Crystal, Symmetry, Case, Functional, Remark, Result
Zr3S2Se4, C2/m, "sheet, 1 layer", r2SCAN+D3(BJ), -, hole mass (harmonic mean over directions) 0.212 m_e
Ag4SiGeSe2Te4, Cm, -, DFT-r2SCAN, doubtful: the gap is so narrow that the bands may be inverted, hole mass (harmonic mean over directions) 0.618 m_e
Rb2SbF5, Cmcm, -, DFT (LDA), doubtful, hole mass (harmonic mean over directions) 7.990 m_e
Zn2SrP2, I4/mmm, -, DFT-r2SCAN, -, hole mass (harmonic mean over directions) 0.331 m_e
SnBiAs3S7, Cm, -, DFT-PBEsol, -, hole mass (harmonic mean over directions) 1.137 m_e
MgCu2SiSSe3, Cm, -, DFT-r2SCAN, -, hole mass (harmonic mean over directions) 0.517 m_e
ordered In0.4Al0.6As, Cm, -, r2SCAN+rVV10, -, hole mass (harmonic mean over directions) 0.212 m_e
BiTlNaRb, R3m, -, TM, -, hole mass (harmonic mean over directions) 0.399 m_e
ordered Sn0.125Ge0.25Si0.625, I-42m, -, mBJ, -, hole mass (harmonic mean over directions) 0.206 m_e; median energy of the optical transitions 4.081 eV
IrRbTe2, R-3m, -, TASK, doubtful, hole mass (harmonic mean over directions) 1.048 m_e
SnCuYS3, Ama2, -, DFT-PBEsol, -, hole mass (harmonic mean over directions) 0.655 m_e; median energy of the optical transitions 3.806 eV
VTaMgO6, Cm, -, DFT-r2SCAN, doubtful: two programs disagree under PBEsol, hole mass (harmonic mean over directions) 2.100 m_e